DFT results

| Compound | Space group | Case | Theory | Remark | net magnetization [Bohr magnetons per atom] | observed |
|---|---|---|---|---|---|---|
| γ′-trinickel aluminide | - | (001)-plane biaxial strain: -0.8% | r2SCAN | - | 0.22 | unstrained Ni3Al (Pm-3m): saturation moment per atom 0.0563 μB (magnetization measurement) |
| NaErPoTe | R-3m | - | HSE06 | not the ground state | 0.75 | - |